compound	space group	case	method	remark	result	measured
Mg5La2Y	I4/mmm	-	PET-MAD-S 1.6 (machine-learned potential)	-	formation enthalpy -0.09 eV per atom	-
Zn2TiO4	P4322	Fe substituting for Ti, 1 in 4	GAM	doubtful	calculated max. energy gap near E_F 1.050 eV	undoped Zn2TiO4 (cubic inverse spinel, Fd-3m): optical gap 3.56 eV (direct Tauc plot, phase assigned within multiphase powder, diffuse reflectance Tauc plot)
KNaZnSe2	C2/c	-	r²SCAN	-	formation enthalpy -1.14 eV per atom	-
Ag8In3 (100)	C2/m	9.0 Å thick film	OFR2	doubtful	DOS within ~0.2 eV of E_F 0.419 states/eV per atom	-
NiCu2Al2	-	(0001)-oriented film, film thickness ~10 Å, plane indexed on the ordered lattice, Mn replacing the outermost Al atoms	GGA-PBEsol	-	⟨d_NN⟩ 2.511 Å; vertical height h between the lowest and highest atoms 7.952 Å; distance from a substituted site to the nearest host atom in the film 2.559 Å	-
YPdGa2	Cmcm	-	PET-MAD-S 1.6 (machine-learned potential)	-	formation enthalpy -0.88 eV per atom	-
CrSnO4	I-4m2	-	GGA-PBEsol	-	S-wave velocity of the polycrystalline material 2.887 km/s; elastic Debye temperature θ_D 423.0 K	-
Pd5Zn4Al (110)	P4/mmm	6.6 Å thick film	HSE	-	DOS within ~0.2 eV of E_F 0.299 states/eV per atom	-
Pd9AuSn2	P4/mmm	Au_Sn^×, 24-atom cell, chemical potentials of the pure elements	r²SCAN+D3(BJ)-ATM	-	E_f 1.60 eV	-
ordered Ga2.5Al0.5N2P	P3	V_P^× (next to 4 Ga), 36-atom cell, chemical potentials of the pure elements	MACE-MPA-0 (machine-learned potential)	-	E_f 1.67 eV	-
strontium scandate	Fd-3m	V_Sr^×, 56-atom simulation cell	HSE	doubtful: the run may have ended in a false, metastable or unconverged electronic or spin state	calculated max. energy gap near E_F 4.277 eV; calculated E_LUMO − E_HOMO 0.000 eV; maximum local spin moment 0.697 μB	-
Sr2HfSnO6	P21/c	-	r²SCAN	-	lattice parameter along the a axis 5.743 Å; b lattice parameter 5.763 Å; c-axis length 9.946 Å	-
La2NiN2	Fmmm	-	GGA-PBEsol	-	bulk modulus K 122 GPa	-
AgNi5Se8	I-4m2	neutral Ag-on-Ni antisite (6-fold site), 28-atom cell	r²SCAN	-	mean radial shift ⟨Δr⟩ of the defect's first neighbours (negative if inward) 0.193 Å; largest displacement of a host atom 0.233 Å	-
manganese selenide	I-4m2	Al_Mn, substituted fraction x = 1/16	PET-OMat-S (machine-learned potential)	doubtful	ΔE_sub -0.84 eV	-
NiTl2OsO6	Fm-3m	In substituting for Ni, 1 in 4	PBEsol+DMFT	not the ground state	maximum long-time d-shell magnetic moment in the paramagnetic phase 1.880 μB; largest equal-time local magnetic moment of any d shell 1.922 μB	-
Ta5Mo	P4/mmm	C_i^×, 24-atom simulation cell	GGA-PBEsol	-	DOS within ~0.4 eV of E_F 0.944 states/eV per atom	-
SrTaF7 (010)	P21/m	10.8 Å thick film	DFT-LDA	doubtful: it includes the strain energy of another functional's geometry	surface energy γ 0.47 J/m^2	-
monoclinic arsenic triselenide	-	Bi_Se (site 2 of 3), substituted fraction x = 1/24	rVV10	doubtful	calculated max. energy gap near E_F 0.412 eV	undoped As2Se3 (P21/c): optical gap 2.1 eV (crystalline, absorption energy)
TaRhP	P31m	Rh_P^× (9-fold site), 27-atom cell, chemical potentials of the pure elements	HSE	doubtful: it includes the strain energy of another functional's geometry	E_f 1.83 eV	-
FeCuBi2O6	R3	neutral O vacancy (3-fold site), 40-atom cell, from the pure elements	GGA-PBEsol	not the ground state	E_f 2.10 eV	-
Ti8C2N	C2/m	(001) surface, 4.5 Å film	MACE-MPA-0 (machine-learned potential)	-	surface energy γ 1.77 J/m^2	-
AgInP2Se6	P-31c	nanosheet, 4 ML	r²SCAN+D3(BJ)	-	cleaving energy 0.32 J/m^2	-
Y3Se2	R-3c	-	GGA-PBEsol	-	DOS within ~0.2 eV of E_F 0.835 states/eV per atom	-
pentacopper silicide	P-62m	V_Cu^× (next to 10 Cu and 2 Si), silicon-rich, 36 atoms/cell	GGA-PBEsol	-	E_f 0.91 eV	-
Sc2ZnAl3	Pmm2	-	SevenNet-0 (machine-learned potential)	-	G_Hill 36.02 GPa; E_VRH 94.45 GPa; Voigt-Reuss-Hill Poisson ratio ν_VRH 0.311	-
Mg2NiIn8	P4/mmm	neutral B interstitial, 33-atom cell	GGA-PBEsol	-	DOS within ~0.4 eV of E_F 0.420 states/eV per atom	-
BaInBi4	F-43m	-	HSE	-	formation enthalpy -0.31 eV per atom	-
HfNbMnCo	F-43m	-	TM	-	DOS within ~0.4 eV of E_F 0.570 states/eV per atom; spin polarisation near the Fermi level 49.27 %; maximum local spin moment 1.112 μB	-
MoCo3 (100)	Pmmn	6.0 Å thick film	optB88-vdW	-	DOS within ~0.2 eV of E_F 1.085 states/eV per atom; spin polarisation near the Fermi level -41.67 %; maximum local spin moment 0.944 μB	-
InGaS2Se	Cmc21	nanosheet, 3 ML	HSEsol	doubtful: the cell may not be fully relaxed	EA 4.50 eV	-
ordered ZrTaSe3.5S0.5	P3m1	widely separated impurity pair	rVV10	-	DOS within ~0.4 eV of E_F 0.394 states/eV per atom; pair interaction energy E_int (negative values indicate attraction) -0.128 eV	-